Within PET-OMAD-S (machine-learned potential), the W₂Mo(001) surface (#69) (t_film = 13.4 Å) is found to have a specific surface energy of 3.5 J m-2. Within PBE, tantalum incorporated on the hafnium sublattice in m-HfO₂ (x_Ta = 25%) is found to have a unit cell dimension a of 5.135 Å, a lattice parameter b of 5.181 Å, a length of lattice vector c of 5.346 Å, an average bond length at the dopant site (7 nearest neighbors) of 2.125 Å and a relative change in volume per atom of -1.516 %. A neutral selenium antisite on the sulfur site (site 1 of 3) in NbWS₃Se (#156) (24-atom simulation cell, with respect to the elemental phases) was studied in LDA (remark: doubtful: it includes the strain energy of another functional's geometry), where its defect formation energy equals 0.5 eV. the Mg₂Cd₃Te₅(11-20) surface (#160) (t_film = 6.9 Å) was studied in PBEsol, where its specific surface energy equals 0.3 J m-2. A neutral Ti-on-Zr antisite (site 2 of 2) in HfZr2Ti2N5 (Cm) (30-atom cell, from the pure elements) was studied in PET-MAD-S 1.6 (machine-learned potential), where its defect formation energy equals 0.0 eV. Within r²SCAN, the K₄ZnP₂(11-20) surface (#166) (t_film = 14.2 Å) is found to have a VBM depth below vacuum of 2.8 eV. Within PBEsol, the NiWO₄(001) surface (#13) (t_film = 7.4 Å) is found to have a mean distance to the closest neighbouring atom of 1.843 Å, an extent of the slab's atomic coordinates along the surface normal of 6.553 Å and a smallest interatomic separation of 1.764 Å. Within PBEsol, a neutral C-on-N antisite in TaNbCN (R3m) (28-atom cell) is found to have an average outward relaxation of the first-neighbor shell around the defect of -0.047 Å and a maximum displacement of a host atom from its unrelaxed position of 0.050 Å. Within HSE06@PBE, SiO₂ (#152) is found to have a theoretical largest E_g near the Fermi energy of 7.945 eV and a theoretical energy gap between occupied and unoccupied states of 7.945 eV. Experimentally, SiO2 (P3121) has a band gap of 9.0 eV (quartz, approximate). Within PET-OMat-S (machine-learned potential), a neutral Te vacancy in PdTe2 (Pa-3) (24-atom cell, Te-rich) is found to have a defect formation energy of 0.9 eV. Within PET-MAD-S 1.6 (machine-learned potential), Ti₂TaNbSi₈ (#6) is found to have a Hill-averaged shear modulus G_H of 96.31 GPa, a VRH Young's modulus of 235.3 GPa, a highest phonon frequency at q = 0 for the cell used in the calculation of 453.6 cm-1, a ΔE_mix vs. P21/m TiNbSi₄ and P21/m TiTaSi₄ of -0.444 meV per atom, a ν_H of 0.222 and a longitudinal sound speed in the polycrystalline material of 6.863 km s⁻¹. Within r2SCAN+D4, a neutral indium antisite on the antimony site (site 4 of 6) in In₅Al₃P₂Sb₆ (#6) (cell size N_atoms = 32) (remark: doubtful: the moment doesn't fit the electron count, so bands are partly filled on this k-mesh) is found to have a net μ_spin per cell of 0.587 Bohr magnetons and a maximum site-projected spin moment of 0.037 Bohr magnetons. LuAlO₃ (#167) was studied in SCAN, where its volume per atom equals 10 Å³/atom. Within PBEsol, Ag₃Au₂Bi (#155) is found to have a DOS near E_F (about ±0.4 eV) of 0.312 states/eV per atom. A two-dimensional structure of W₂Se₃Te was studied in HSE06@PBE (remark: doubtful), where its VBM depth below vacuum equals 4.9 eV. Within RPBE, HfZrO₄ (#88) (remark: doubtful: it includes the strain energy of another functional's geometry) is found to have a formation energy per atom of -3.2 eV/atom. Within PBEsol, a (110) film of GaN (about 11 Å thick, with B for the outermost Ga) is found to have a CBM depth below vacuum of 4.9 eV. Within MACE-MPA-0 (machine-learned potential), CdGeN₂ (#156) is found to have a volume per atom of 14 Å³/atom. Within PW91, the Sr(110) surface (#229) (t_film = 13.2 Å) is found to have a workfunction of 2.6 eV. Measurements on Sr (Fm-3m) find a work function of 2.7 eV (photoelectric, photocathode table). Aluminum incorporated on the silicon sublattice in SnGe₆Si (#156) (on 1 of 4 sublattice sites) was studied in revPBE (remark: doubtful), where its DOS near E_F (about ±0.4 eV) equals 0.101 states/eV per atom. A two-dimensional structure of WMoO₆ (#31) (thickness 1 layer) was studied in r²SCAN (remark: doubtful), where its VBM depth below vacuum equals 8.6 eV. Be₂CdZnSe₄ (#8) was studied in PET-OMat-S (machine-learned potential), where its compression modulus equals 60 GPa. Within PBE, In3AlGa2P2As4 (C222) (remark: doubtful: the gap is so narrow that the bands may be inverted) is found to have an electron effective mass of 0.03 m_0. Within MACE-MPA-0 (machine-learned potential), CsKMnH₆ (#216) is found to have a frequency of the lowest Γ-point optical mode (negative values denote imaginary frequencies) of -168.4 cm-1. A neutral indium antisite on the gallium site in In₂GaAlN₄ (#82) (32-atom simulation cell, with respect to the elemental phases) was studied in PBE+D3(BJ) (remark: doubtful: it includes the strain energy of another functional's geometry), where its defect formation energy equals 1.4 eV. Bismuth incorporated on the hafnium sublattice in a sheet of HfSe₂ (on 1 of 12 sublattice sites) was studied in PBE (remark: doubtful: the k-mesh, or the interpolation on it, may be too coarse), where its workfunction equals 5.7 eV. Within PBEsol, tungsten incorporated on the titanium sublattice in Hf₃TiC₄ (#47) (on 1 of 4 sublattice sites) is found to have a unit cell dimension a of 3.208 Å, a lattice parameter b of 4.542 Å, a length of lattice vector c of 6.417 Å, an average bond length at the dopant site (6 nearest neighbors) of 2.217 Å and a relative change in volume per atom of -0.247 %. Within r2SCAN+D3(BJ), a two-dimensional structure of TiPt₂S₂Se₄ (#8) (thickness 1 layer) is found to have a mean distance to the closest neighbouring atom of 2.437 Å, a height difference Δz between the highest and lowest atoms of 3.155 Å, a unit cell dimension a of 3.590 Å and a lattice parameter b of 18.16 Å. Within PBE, Ga₃Al₂P₄As (#160) (remark: without LO-TO splitting) is found to have a top zone-centre optical mode of 439 cm-1. Within PBE+D3(BJ), PbHfNP (R3m) is found to have a formation energy per atom of -0.6 eV/atom. Within optB88-vdW, a neutral platinum vacancy (site 2 of 3) in Pt₃SSe₅ (#156) (cell size N_atoms = 36) is found to have a DOS near E_F (about ±0.4 eV) of 0.334 states/eV per atom. Within PBE, the (110) surface of Co2FeAl (Fm-3m) (8.0 Å film) is found to have a DOS near E_F (about ±0.2 eV) of 0.679 states/eV per atom, a spin polarization P close to the Fermi level of -24.59 % and a maximum site-projected spin moment of 2.642 Bohr magnetons.